Simulation summary

- hexagonal tungsten monocarbide [P$\bar{6}$m2], under biaxial strain of -3% in the (11$\bar{2}$0) plane: r2SCAN wavenumber of the lowest-lying optical phonon at the Brillouin zone centre (negative if imaginary) 644.5 cm^-1
- Ba2PtSe [P4/mmm]: r2SCAN a-axis lattice constant 4.617 Å, c lattice constant 6.525 Å, mass density 6.551 g/cm^3, mean nearest-neighbour distance 3.263 Å
- Hf$_{2}$PtSe$_{4}$Te$_{2}$ [P3m1]: r2SCAN+rVV10 (remark: without LO-TO splitting) highest-frequency Γ mode without LO–TO splitting 220 cm^-1
- V4SnN2Se [P-6m2]: PBEsol+SOC (remark: doubtful) density of states within about 0.2 eV of the Fermi energy 0.891 states/eV per atom, highest spin magnetic moment among all atomic sites 0.708 μ_B, max. abs. orbital moment on a single atom 0.009 μ_B
- BaSr3Pd [Pm-3m]: PBEsol (remark: doubtful) density of states within about 0.2 eV of the Fermi energy 0.833 states/eV per atom
- KRhTe2 [R-3m]: PET-MAD-S 1.6 (machine-learned potential) bulk elastic modulus 41 GPa
- MgCu$_{2}$Zn$_{2}$O$_{5}$ [R3m]: PBEsol cell volume per atom 11.5 Å^3/atom
- Hf$_{2}$Sn [Cmmm]: PET-OMat-S (machine-learned potential) Hill shear modulus 38.92 GPa, Hill Young's modulus E$_{H}$ 104.1 GPa, isotropic Poisson ratio (VRH) 0.337, longitudinal sound velocity v$_{l}$ (polycrystalline) 3.623 km s⁻¹, transverse elastic wave velocity in the polycrystal 1.796 km s⁻¹, Debye temperature derived from elastic moduli 214.8 K
- BaCaW$_{2}$O$_{8}$ [I$\bar{4}$]: vdW-DF3-opt2 (remark: doubtful) electron effective mass m* 2.08 m₀
- Cd$_{3}$PBrI$_{2}$ [Pm]: r2SCAN+SOC heat of formation -0.69 eV atom⁻¹
- SnGe$_{8}$Pb$_{3}$ [Pmm2]: PBEsol density of states within about 0.4 eV of the Fermi energy 0.177 states/eV per atom
- AgAu$_{2}$TeSe$_{3}$I [Cm], [001] axis strained uniaxially by +1.5%: r2SCAN computed minimum vertical band gap 0.979 eV
- TiPdB [P$\bar{3}$m1]: mBEEF cell volume per atom 12.1 Å^3/atom
- BiSbSTeSe [Cm]: GAM (remark: doubtful: it includes the strain energy of another functional's geometry) heat of formation -0.13 eV atom⁻¹
- Li$_{2}$ThGeS$_{4}$ [P2/m]: HSE06 heat of formation -1.37 eV atom⁻¹
- AgSnCl$_{3}$ [P1]: SevenNet-l3i5+D3(BJ) (machine-learned potential) heat of formation -0.83 eV atom⁻¹